[r2SCAN+rVV10] triclinic GaTeSe₂ in P1, triclinic: elastic constant C24 = -2.6 GPa, elastic constant C25 = -2.6 GPa, elastic constant C26 = 5.8 GPa, elastic constant C34 = -3.0 GPa, elastic constant C35 = 3.6 GPa, elastic constant C36 = 1.3 GPa
[r2SCAN] Zr5Mn4Pt in P4/mmm: mean Bader basin volume V_Bader of Zr = 16.6 Å3, mean Bader basin volume V_Bader of Mn = 20.2 Å3, mean Bader basin volume V_Bader of Pt = 24.2 Å3
[r2SCAN] La2CuAlSe5 in Cmc21: shear modulus of elasticity = 32.9 GPa, modulus of elasticity in tension = 84.3 GPa, transverse contraction ratio = 0.28, ρ = 5.80 g/cm³, bulk modulus = 61.7 GPa, universal elastic anisotropy (AU) = 0.38
[r2SCAN] CaY2Cu3 in P4/mmm: Im ε_inter at ħω = 0.5 eV = 54, Im ε_inter at ħω = 0.75 eV = 43, Im ε_inter at ħω = 1 eV = 25, Im ε_inter at ħω = 1.25 eV = 11, Im ε_inter at ħω = 1.5 eV = 7.3, Im ε_inter at ħω = 2 eV = 5.3
[r2SCAN] tetragonal SnLa₆Sb in P4/mmm, tetragonal: E_f = -0.6 eV per atom
[r2SCAN] Ca2MgSn in P4/mmm: Drude plasma energy ħΩ_p = 3.82 eV, root-mean-square Fermi velocity = 7.31 ×10⁵ m/s, ρ·λ = 26.5 ×10⁻¹⁶ Ω m², plasma frequency along the direction where it is lowest = 2.83 eV, maximum Drude plasma frequency = 5.27 eV, product of resistivity and electron mean free path along the most favourable axis = 13.1 ×10⁻¹⁶ Ω m²
[r2SCAN] hexagonal SnIrHf in P6̄2m, hexagonal: orbital-resolved DOS at EF for Hf 5d (eV⁻¹ per Hf atom) = 0.19, orbital-resolved DOS at EF for Ir 5d (eV⁻¹ per Ir atom) = 0.15, orbital-resolved DOS at EF for Sn 5s (eV⁻¹ per Sn atom) = 0.006, orbital-resolved DOS at EF for Sn 5p (eV⁻¹ per Sn atom) = 0.096
[r2SCAN] tetragonal Pt₅YSi in P4/mmm, tetragonal: theoretical Eg = 0.0 eV